LDA gives Cd substituting for Sb (site 1 of 2) in GeSb2Te4 (R3m) (1 in 8) (remark: doubtful: it includes the strain energy of another functional's geometry) an energy of substitution of -0.33 eV. GGA-PBEsol predicts that the Sn_In defect in tetragonal Mg₉AgIn₂ (P4/mmm, tetragonal) (site fraction 1/8) has an energy of substitution of -0.30 eV. OFR2 predicts that the H_O defect (site 2 of 4) in orthorhombic BiIO₄ (Pca2₁, orthorhombic) (site fraction 1/16) (remark: doubtful: it includes the strain energy of another functional's geometry) has an energy of substitution of 3.01 eV. AM05 predicts that the I_Te defect (site 1 of 3) in monoclinic Sr₆SeTe₅ (C2/m, monoclinic) (site fraction 1/15) (remark: doubtful: it includes the strain energy of another functional's geometry) has an energy of substitution of 0.50 eV. GGA-PBEsol predicts that the Ge_As defect in cubic Pa₃As₄ (I4̄3d, cubic) (site fraction 1/16) has an energy of substitution of 1.00 eV. GGA-PBEsol predicts that the Li_Ag defect (site 3 of 4) in triclinic Pt₃Ag₂ (P1, triclinic) (site fraction 1/12) has an energy of substitution of -1.20 eV. GGA-PBEsol predicts that Ca substituting for Ba in BaOsF6 (R-3m) (1 in 4) has an energy of substitution of 1.23 eV. r²SCAN gives Zn substituting for Fe in FeAl3Si2 (Pbcn) (1 in 4) an energy of substitution of 2.91 eV. r2SCAN+rVV10 predicts that the Ni_Co defect in tetragonal CoSi₄ (I4/mmm, tetragonal) (site fraction 1/5) has an energy of substitution of 0.62 eV. LDA predicts that the Ge_Bi defect (6-fold site) in laitakarite (Bi₄Se₃) (site fraction 1/16) has an energy of substitution of 0.39 eV. LDA gives the Ti_Co defect in CaF2-type CoSi₂ (site fraction 1/8) (remark: doubtful: it includes the strain energy of another functional's geometry) an energy of substitution of 1.95 eV. HSE predicts that the Se_Te defect (site 4 of 4) in monoclinic ordered CdS₀.₂Te₀.₈ (Cm, monoclinic) (site fraction 1/12) (remark: doubtful: it includes the strain energy of another functional's geometry) has an energy of substitution of -0.32 eV.